{"compound": "wurtzite gallium nitride", "space_group": "P63mc, no. 186", "system": "arsenic-for-nitrogen substitution adjacent to a fluorine interstitial, charge 0, spin 1/2, about Cs symmetry, nucleus: Ga with 4 N at 1.97 to 2.01 Å and 1 F at 2.04 Å, 3.79 Å from the atom with the most spin, mean of 2 alike", "method": "DD-PBE0 on HSE06 geometries", "remark": "this charge is never the stable one", "⁶⁹Ga quadrupole coupling constant [MHz]": -5.86, "integrated spin magnetization in the atom's Voronoi volume [electrons]": -0.001}
{"compound": "β-gallium(III) oxide", "system": "beryllium-for-gallium substitution adjacent to a carbon-for-oxygen substitution, charge 0, spin 1/2, on the Ga site with 4 O at a mean 1.84 Å and the O site with 3 Ga at a mean 1.87 Å, about C1 symmetry, nucleus: Ga with 4 O at 1.92 to 2.19 Å and 1 C at 1.99 Å, 1.99 Å from the atom with the most spin", "method": "HSE06", "remark": "this charge is never the stable one", "⁶⁹Ga quadrupole coupling constant [MHz]": -45.2, "EFG asymmetry (Vxx − Vyy)/Vzz": 0.51, "integrated spin magnetization in the atom's Voronoi volume [electrons]": 0.005, "s contribution to the site's PAW-sphere spin magnetisation [electrons]": -0.004, "d-projected spin magnetization within the atom's PAW sphere [electrons]": 0.006}